Formula, Space group, System, Theory, Remark, Result
SiHCl3* → SiCl3* + H* on Si-terminated tetragonal WSi2(112) with 14.5 preadsorbed Si atoms/nm², -, A = 1.24 nm², RPBE//rev-vdW-DF2, not checked against measurements; an adsorbed state may be short-lived; the surface itself rearranges; the search may have missed a lower arrangement of the layer, reaction energy (each species adsorbed separately) -1.42 eV
Ru(0001) with hcp-site O at one-quarter-monolayer coverage in a (2×2) arrangement, -, "band of the antisymmetric N-C stretch of CH3 bonded to N (the higher in wavenumber of 2 such; 2 modes per cell) at the reacting site after the step Ti(NMe2)4 → Ti(NMe2)3* + NMe2*, simulation cell of 1.0 nm²", GGA-PBEsol, not checked against measurements; the product may have lower forms, "infrared intensity (per cell, field normal to the surface) 16 km/mol"
MgO, Fm-3m, "Ti on Mg's site, net spin 1 μB at charge +1 and 2 μB at charge 0", r²SCAN, "the carrier changes its orbital on the way; from an extrapolated curve; such barriers missed their lab check, and real ones can be far lower", classical capture barrier from the configuration-coordinate curves (electron capture at charge +1) 0.01 eV; classical capture barrier from the configuration-coordinate curves (hole capture at charge 0) 1.76 eV
"(Zn, Hf)-codoped Al0.67Sc0.33N in the rocksalt structure (4.17% and 4.17% of cation sites, respectively)", -, "0 GPa, Al28Sc16Hf2Zn2N48 quasirandom supercell, single configuration", GGA-PBEsol, not checked against measurements, lattice constant a 4.246 Å
amorphous In-Ga-Zn oxide (In:Ga:Zn = 1:2:1), -, "O atom (bonded to 3 Ga; 3.02 Å from the defect) at an O vacancy (charge +2; the missing O was bonded to 1 In and 2 Ga; nearest metals Ga at 2.1 Å, Ga at 2.3 Å, In at 3.2 Å, In at 3.4 Å and Ga at 3.5 Å)", HSE06 on r²SCAN geometries, such values missed their lab check; a learned potential made the glass; the structure isn't a minimum in HSE06; includes a lasting rearrangement of the glass, quadrupole coupling C_Q of ¹⁷O 5.13 MHz
Al vacancy near the pseudomorphic Al0.5Ga0.5N/GaN(0001) interface, -, "3.5 Å from interface 2 into the Al0.5Ga0.5N facing the N-polar (000-1) face of GaN, bonded to 4 N", HSE, one site in one model; one charge is only metastable; the defect moves or rebonds away from this site; not converged with the cell's size; this method missed its lab check, transition level above valence band of GaN (+4/+3) -0.11 eV; transition level below conduction band of GaN (+4/+3) 3.32 eV; transition level above valence band of Al0.5Ga0.5N (+4/+3) 0.31 eV; transition level below conduction band of Al0.5Ga0.5N (+4/+3) 3.84 eV
abstraction reaction Al(C2H5)3 + NH2 → Al(CH3CH)(C2H5)2 + NH3 in the gas phase, -, -, PW6B95-D3(BJ)//ωB97X-D3(BJ), -, reaction enthalpy at 298 K -62.9 kJ/mol
the reaction Al(CH3CH(CH2)CH3)3* + ZrCp2Cl2* → Al(CH3CH(CH2)CH3)3Cl* + ZrCp2Cl* on Al-terminated D023-ZrAl3(110), -, -, harmonic transition-state theory on r²SCAN+rVV10//rev-vdW-DF2, the same calculation in rev-vdW-DF2 missed its lab check on barriers; a reactant or product has no intact minimum, "log10 of the backward rate constant in s⁻¹ (300 °C, per site at unit coverages) -5.4"
clean GaN(10-10), -, "ordered monolayer of the alcohol C4H10O (R-OH → RO* + H*, R = butyl, H* on a surface anion), coverage 3.04 molecules nm⁻², 1 per surface cell", BEEF-vdW on rev-vdW-DF2 geometries, not checked against measurements, "reaction energy per molecule (from the uncoated surface and the gas, negative if favourable) -2.57 eV"
"a-SiOₓ (x = 1.5, Si44O66 model)", -, "one HF molecule, at one cell's bottleneck, in a ring of 7 Si and 7 O atoms, centred 2.33 Å from the nearest atom of the undisturbed glass, closest contact H to O 1.53 Å", r²SCAN+rVV10, the glass is a bond-switching model, length of the hop over the barrier 3.6 Å; largest net move of an atom of the glass in the hop over the barrier 0.4 Å; barrier of that single hop from its shallower side (at coarser settings) 0.14 eV; barrier of that single hop from its deeper side (at coarser settings) 0.45 eV
N-terminated rock-salt TaN(111) / CsCl-type RuAl(110) junction, -, "bottom-to-top order, 12:8 surface-cell match, maximum strain 2.2%, 8° twist between close-packed rows of successive crystals", LAK + Landauer transport, the same calculation in r2SCAN missed its lab check on sharp joins of pure metals; an idealized interface; a layer is distorted or partly rebuilt, specific resistance 12.4 fΩ m²; mean electron reflection probability (incident from the upper RuAl) 94.3 %; Landauer conductance per area 0.07656 ×10¹⁵ S/m²
C substituting for Si at the coincidence interface of C54 TiSi2(001) with Ru(0001), -, "one solute atom per 0.79 nm², matched at 1:3 surface cells, rotated by 29.9°, Ru strained by 2% and 1.4%, with a the shortest axis and c the longest", r²SCAN, "not checked against measurements; an idealized interface, with no sites tried inside the Ru; the solute relaxes over 1 Å off that site", "segregation energy from its most stable form, off the lattice sites beside an empty Si site, in bulk TiSi2 (negative if bound) (most stable site) -0.54 eV"
cyclo[CCHCHCHCH] on the Al/Cu-terminated η2-CuAl(001) surface (b < c < a setting), -, -, rev-vdW-DF2, -, net Bader charge on the adsorbate -1.46 e; work function change on adsorption (one adsorbate per 1.23 nm²) 0.00 eV; highest harmonic wavenumber of the adsorbate 3125 cm-1
zinc blende indium phosphide, -, "palladium substitutional on indium, total magnetic moment 2 μB for q = +1 and 3 μB for q = 0", DD-r²SCAN, the same atoms are lower as another defect; the spin is unsure; such values missed their lab check, vertical emission energy if radiative (electron capture at charge +1) 1.21 eV; vertical photoionization energy (electron release from charge 0) 1.40 eV; vertical emission energy if radiative (hole capture at charge 0) 0.08 eV; vertical photoionization energy (hole release from charge +1) 0.27 eV
SiF4 + HBr → SiBrF3 + HF (gas-phase protonolysis), -, -, transition-state theory with Eckart tunneling on r²SCAN-D4//ωB97X-D3(BJ), the same calculation in ωB97M-V missed its lab check on rates, "log10 of the rate constant in cm³ molecule⁻¹ s⁻¹ (100 °C, high-pressure limit) -33.1; log10 of the rate constant in cm³ molecule⁻¹ s⁻¹ (200 °C, high-pressure limit) -28.7; log10 of the rate constant in cm³ molecule⁻¹ s⁻¹ (300 °C, high-pressure limit) -25.8; log10 of the rate constant in cm³ molecule⁻¹ s⁻¹ (400 °C, high-pressure limit) -23.7"
the reaction SiH2I2* → SiH2I* + I* on Si-terminated NbSi2(10-12) precovered with 5.2 I per nm², -, 1.53 nm² cell, r²SCAN+rVV10//rev-vdW-DF2, "the same calculation in rev-vdW-DF2 missed its lab check on clean surfaces' barriers; the surface itself rearranges; a lower path, on which other bonds change too, may exist", activation barrier from the adsorbed reactant 1.24 eV